Computed values

Compound  Space group  Case  observed  Method  Remark  CBM depth below vacuum [eV]
monoclinic Al2Cu2Te3Se  C2, No. 5  (001) slab, Te termination above Al, from the bulk band edges  -  r2SCAN+rVV10  -  3.68
In2AlSb3  I-4m2  (116) surface, ending in In2AlSb3 over In2AlSb3, from the bulk band edges  -  r2SCAN+rVV10  -  4.10
monoclinic C5H6O6U  P21/c, No. 14  (10-1) slab, a half-occupied layer of O termination above H (out of HCO2), O (out of UH2C3O2), a half-occupied layer of H, UH2C3O (out of UH2C3O2), CO, CO2 (out of HCO2), H, a half-occupied layer of O and H, from the bulk band edges  -  r2SCAN+rVV10  -  5.01
Ba4PtTi2O10  Cmce  (010) surface, ending in BaO over Ti, from the bulk band edges  -  HSE06  -  0.41
PbSb2O6-type MnSb2O6  -  (10-12) slab, O termination above Sb, from the bulk band edges  -  HSE06  -  4.94
triclinic C14H6K2O18Tb2  P-1, No. 2  (001) slab, K termination above O, from the bulk band edges  -  r2SCAN+rVV10  4f levels left out  3.40
chalcopyrite CuInS2  I-42d  (001) surface, ending in half a plane of CuIn over 2 S, from the bulk band edges  CuInS2 (chalcopyrite, I-42d): electron affinity = 4.04 eV  r²SCAN  -  4.00
spinel MgRh2O4  Fd-3m  (111) surface, ending in half a plane of Rh over Mg, from the bulk band edges  -  r²SCAN  -  2.28
tetragonal SnBe2GeP4  I-4, No. 82  (101) slab, Be termination above P, from the bulk band edges  -  HSE06  -  3.91
tetragonal BiLaOSe2  P4/nmm, No. 129  (001) slab, Se termination above Bi, from the bulk band edges  -  r2SCAN+rVV10  -  4.75
RbEr2Cu3S5  Cmcm  (001) surface, ending in S over Er, from the bulk band edges  -  r²SCAN  4f levels left out  2.62
rhombohedral SnIn2MnO6  R3, No. 146  (11-20) slab, O termination above O, O and MnIn2Sn, from the bulk band edges  -  r2SCAN+U  -  5.43